First-principles data

Task: estimate the RPBE//rev-vdW-DF2 result for cleavage of boron from surface-bound BBB, with B2 and B both staying adsorbed, on tetragonal MoSi2(112) terminated by silicon (remark: the saddle has no imaginary mode on a rigid slab; the surface itself rearranges; the barrier may be too low, as DFT didn't follow the whole path).
Answer: energy barrier for the surface reaction from the adsorbed initial state 1.12 eV

Task: estimate the r²SCAN+rVV10 result for methoxytrimethylsilane adsorbed on pristine Ru(0001) (1.01 nm² supercell).
Answer: Δμ per cell on adsorption (positive for positive end outward) 0.79 e Å, ΔWF upon adsorption -1.43 eV, ZPE correction to the adsorption energy -0.02 eV and ΔS_ads (harmonic, 250 °C, 1 bar) -188 J/(mol K)

Q: What does ωB97M-V//ωB97X-D3(BJ) give for the gas-phase unimolecular decomposition of the Hf(OH)4 cation to the Hf(OH)3 cation and neutral OH (remark: not checked against measurements)?
A: The fragmentation energy at 0 K is 1.58 eV.

Task: estimate the HSE06 on r²SCAN geometries result for an O atom (bonded to 2 In and 2 Zn at 1.94 to 2.45 Å) in a-InGaZnO (In:Ga:Zn = 2:1:2) (quenched, defect-free, sample ID 1) (remark: such values missed their lab check; a learned potential made the glass; the sign means little, as η is near 1).
Answer: ¹⁷O NMR quadrupolar coupling parameter C_Q 0.90 MHz

Q: What does HSE06 on r²SCAN geometries give for an O atom (bonded to 2 Ga and 1 Zn at 1.81 to 1.99 Å) in a-InGaZnO (In:Ga:Zn = 1:3:2) (quenched, defect-free, sample ID 5) (remark: such values missed their lab check; a learned potential made the glass)?
A: The ¹⁷O NMR quadrupolar coupling parameter C_Q is 5.42 MHz.

Task: estimate the r²SCAN+rVV10//rev-vdW-DF2 result for the reaction 4 [Al(N(CH3)2)3]2(g) + RuCl2(CO)3(g) → RuAl6(s) + 2 AlCl(g) + 12 HN(CH3)2(g) + 12 CH3NCH2(g) + 3 CO(g) (remark: this method missed its lab check, putting depositions too far uphill).
Answer: electronic contribution to the reaction energy 31.51 eV, thermodynamic driving force as ΔG of reaction at 200 °C, each gas at 1 bar 10.67 eV, thermodynamic driving force as ΔG of reaction at 300 °C, each gas at 1 bar 6.68 eV and thermodynamic driving force as ΔG of reaction at 400 °C, each gas at 1 bar 2.73 eV

Task: estimate the ωB97X-D3(BJ) result for gaseous PtH(CH3)2(cod)Cl (cod: 1,5-cyclooctadiene) (remark: a species has a lower, rearranged form).
Answer: electric dipole magnitude 6.33 D

Task: estimate the r2SCAN result for vacancy-mediated migration of titanium in Al3Sc (Pm-3m) (Al-site substitutional–vacancy pair, vacancy also on the Al site).
Answer: Bader charge on Ti at the saddle point 0.69 e, m_Ti at the TS 1.30 Bohr magnetons, saddle-point relaxation volume 8.8 Å³, nearest titanium-aluminum distance at the transition state 2.85 Å and nearest titanium-scandium distance at the transition state 2.89 Å

Task: estimate the rev-vdW-DF2 result for the reaction SiBr2N(CH3)2* → SiBrN(CH3)2* + Br* on Si-terminated TiSi(210) (axes b < c < a) (remark: this method missed its lab check).
Answer: energy barrier for the surface reaction from the adsorbed initial state 0.00 eV

Q: What does PBEsol + Boltzmann transport with a constant relaxation time give for B4LaRu4 (P4_2/n) (structure optimized with r2SCAN) (remark: the same calculation in r2SCAN missed its lab check on Hall coefficients for a constant mean free path)?
A: The weak-field ordinary Hall coefficient at 295 K with the magnetic field along the a axis is 10.1 ×10⁻¹⁰ m³/C, the normal Hall coefficient at 295 K in a weak magnetic field parallel to c (negative for n-type conduction) is 2.27 ×10⁻¹⁰ m³/C and the direction-averaged ordinary low-field Hall coefficient RH at 295 K (negative for electrons) is 7.47 ×10⁻¹⁰ m³/C.

Task: estimate the r2SCAN result for an O atom (bonded to 4 In; 3.62 Å from the defect) at an O vacancy (charge +2; the missing O was bonded to 3 In and 1 Ga; nearest metals In at 2.2 Å, Ga at 2.3 Å, In at 2.3 Å, In at 2.8 Å and Ga at 3.1 Å) in a-In-Ga-O (cation ratio In:Ga = 3:1) (remark: not checked against measurements; a learned potential made the glass; without the cell's charged background, about 0.2 eV higher per unit of positive charge; with the core hole its sign may differ).
Answer: initial-state O 1s core-level binding energy shift relative to the O average in the defect-free film 0.49 eV and initial-state chemical shift of the O 1s XPS binding energy from the same atom's defect-free value 0.14 eV

Q: What does RPBE ΔSCF on r²SCAN+rVV10 geometries give for a Cl atom (bonded to Al and 2 Ru of the surface; one of 2 alike) of reacted NbCl5 (split into Cl3Nb (on Al and Ru) and 2 × Cl (on Al and Ru)) on clean RuAl(110) surface (surface coverage 1.00 nm⁻²) (remark: its lab check passed, but had no case like this; other products may be lower)?
A: The Cl 2p3/2 binding energy (referenced to the Fermi level, calibrated to one measured line) is 198.86 eV.

Task: estimate the HSE06 result for carbon replacing silicon neighboring a vacancy on the silicon sublattice in zinc-blende GeSi (F-43m) (an ordered alloy, charge +1, spin 1/2, about Cs symmetry, nucleus: Ge with 1 C at 2.07 Å and 2 Si at 2.47 Å, with the most spin) (remark: sensitive to the k-mesh; the isotropic part lacks core polarization).
Answer: isotropic hyperfine coupling A_iso of the ⁷³Ge nucleus -146 MHz and b(⁷³Ge) (hyperfine tensor with A∥ = a + 2b) -18.9 MHz

Q: What does transition-state theory on HSE06-D3(BJ)//r²SCAN+rVV10 give for the reaction [C8H17O3P]H* + RuO4 → [C8H17O3P]ORuO2(OH)* at a full inhibitor layer of octylphosphonic acid (bound by OctPO3H2 + OH* → PC8H18O3* + H2O; 4.1 per nm²), less one molecule per cell, on a-SiO2 with a surface OH coverage of 4.1 per nm² (A = 1.45 nm², P = 10 Pa) (remark: not checked against measurements; an unconfirmed saddle; one patch of a glass that a learned potential made; the reference layer relaxed to a lower form; the slab has a lower form; with estimated vibrations)?
A: The log10(net TOF / s⁻¹) at 150 °C, without competing reactions is -7.2, the log10(net TOF / s⁻¹) at 250 °C, without competing reactions is -5.7 and the log10(net TOF / s⁻¹) at 350 °C, without competing reactions is -4.7.

Task: estimate the transition-state theory on rev-vdW-DF2//r²SCAN+rVV10 result for the etch step (*Si)2(*SiBr)SiBr + HF(g) → (*Si)2(*SiBr)SiF + HBr(g) (HF replacing Br) on silicon (100) surface in the 2×1 reconstruction with one bromine atom at each end of every dimer (1.18 nm² surface cell) (remark: r2SCAN+rVV10 missed its lab check on barriers).
Answer: log10 of the rate of passage through the TS in s⁻¹ per free site from the gas-phase reactant at 1 Torr and 25 °C -9.8, log10 of the rate of passage through the TS in s⁻¹ per free site from the gas-phase reactant at 1 Torr and 250 °C -4.4, log10 of the rate of passage through the TS in s⁻¹ per free site from the gas-phase reactant at 1 Torr and 600 °C -1.3 and common logarithm of the rate coefficient in s⁻¹ for crossing the barrier from the adsorbed state at 25 °C -2.5

Task: estimate the r2SCAN result for an O atom (bonded to 1 Ga and 3 Zn; 2.98 Å from the defect) at interstitial H (charge -1; as H on metal; nearest metals Zn at 1.7 Å, In at 2.0 Å, Zn at 2.4 Å, Ga at 3.2 Å and In at 3.2 Å) in a-InGaZnO (In:Ga:Zn = 4:2:3) (remark: such values missed their lab check; a learned potential made the glass; usually not the lowest form at this charge).
Answer: ¹⁷O NMR quadrupolar coupling parameter C_Q -1.50 MHz and ηQ 0.69